Calculated properties

short-circuited W(110)/Hf0.5Zr0.5O2(001)/W(110) capacitor with a polar Pca2_1 film, 8 cation planes thick, ordered alloy, bcc W strained to fit the film, single domain, polarization counted from cubic fluorite, with Si in place of all the outermost cations at its top interface / r²SCAN+rVV10 (remark: not checked against measurements; an interface reacted) / difference between the polarities in the two interfaces' mean electron barrier (polarized up minus down): -0.56 eV